N-doped Σ7 (321)[$\bar{1}$11] symmetric tilt grain boundary in fcc Cu, one segregated atom for every 0.96 nm² of boundary by DFT-r2SCAN (remark: not checked against measurements) -> free-surface segregation energy of an interstitial solute in bulk copper (Cu), solute at its post-cleavage position without relocation (negative if favourable) -0.94 eV
(V_O + H) near the interface of β-Ga$_2$O$_3$($\bar{2}$01) with overlying amorphous Al$_2$O$_3$, site 3.3 Å deep in the β-Ga$_2$O$_3$ layer from interface 1 by DFT-HSE06 (remark: one site in one model; not checked against measurements) -> binding energy (positive if bound) relative to interstitial H 4.3 Å into the β-Ga2O3 (Fermi level at the CBM of β-Ga2O3) 1.11 eV
monoclinic HfO$_2$(001) hydroxylated to 7.6 bridged OH groups/nm², Si atom (in Cl5Si2; bonded to 2 Cl and Si, and to 3 O of the surface) of the adsorbed product of the step O-H* + Si2Cl6 → O-Si(SiCl3)Cl2* + HCl (SiCl3 = trichlorosilyl), areal coverage of 0.95 per square nanometer by HSE06 ΔSCF on r²SCAN+rVV10 geometries (remark: not checked against measurements; the product may have lower forms) -> Si 2p3/2 CLS vs. the Si site with 3 Cl and one Si as bonded neighbors in gas-phase Si$_2$Cl$_6$ -1.96 eV
Zr–O bond cleavage in Zr(OH)$_3$-OZr(OH)$_3$ (a cluster model of ZrO$_2$) by H$_3$PO$_4$ in aqueous solution, plus 6 explicit H2O, etchant conc. 1 M, route beginning with attachment of the incoming group to the metal by PBE0-D3(BJ)/SMD//B3LYP-D4 (remark: this method missed its lab check; includes the metal's uptake of water; the metal may hold too few waters; forms with a further bridge, which can be much lower, were left out) -> relative Gibbs energy of the pre-reactive complex (25 °C, separated reactants as zero) -97.4 kJ/mol, G$_{rel}$ of the 1st TS (forming Zr–O bond, 25 °C, zero at separated reactants) -42.4 kJ/mol, Gibbs energy with respect to the infinitely separated reactants of the intermediate with the bond intact and a new group other than water coordinated to the metal at 25 °C -103.9 kJ/mol, relative free energy of TS2 at 25 °C (Zr-O cleavage, separated reactants taken as zero) -58.8 kJ/mol, Gibbs free energy of the product complex relative to the separated reactants at 25 °C -100.6 kJ/mol
adsorbate-free anatase TiO$_2$(101), ordered monolayer of the phosphonic acid C12H24F3O3P (R-PO(OH)2 → RPO3H* + H*, R = 12,12,12-trifluorododecyl, H* on a surface anion), 2.58 molecules/nm², 1 per cell by rev-vdW-DF2 (remark: this kind of calculation missed its lab check) -> monolayer thickness d between the uppermost atoms of the uncoated substrate and of the molecules, neglecting H 10.5 Å
dried a-SiO$_2$ slab with a free OH coverage of 1.4 nm⁻² and strained Si exposed at the surface, surface Si atom (bonded to 4 O, and to Cl of the adsorbate; 1.1 Å below the adsorbate-free surface's top heavy atom) beside intact adsorbed HfCp2Cl2, areal coverage of 0.69 per square nanometer by r²SCAN on r²SCAN+rVV10 geometries (remark: one small patch, and a learned potential made the glass; the surface is metastable, as it has a lower form) -> initial-state Bader charge of Si (no core hole) 3.18 e, final-state Bader charge of Si, including the core-hole charge 3.16 e
InGaAs$_2$, PKA on the As sublattice, CuAu-ordered zinc blende lattice, site with 2 Ga and 2 In neighbours, 144-atom simulation cell at 0 K, 9.95 eV recoil launched about 3° from [1$\bar{1}$1] and 5° from the nearest bond direction, its line passing 0.2 Å from the Ga atom 2.5 Å in front, single trajectory by r²SCAN molecular dynamics -> recoil atom displacement after 61.89 fs 0.61 Å, recoil atom displacement after 90.39 fs 0.21 Å, recoil atom displacement after 137.12 fs 0.17 Å, recoil atom displacement after 204.62 fs 0.40 Å, recoil atom displacement after 302.12 fs 0.20 Å, recoil atom displacement after 452.12 fs 0.54 Å
isolated slab with 6 metal-atom layers built from bulk ferroelectric Pca21 Hf$_{0.5}$Zr$_{0.5}$O$_2$ in the (111) orientation, polar axis c, Hf and Zr in alternate planes, with 1 × (OH⁻ added on the positive face and H⁺ added on the negative face), doped with 2 N for O and 1 O vacancy per 45 Å² cell, dopants in the outermost cation layer at the polarization's positive face by LDA on r²SCAN+rVV10 geometries (remark: the same calculation in r2SCAN+rVV10 missed its lab check; includes a lasting rearrangement of the host) -> segregation energy (mid-slab reference, negative values favourable) -0.890 eV per N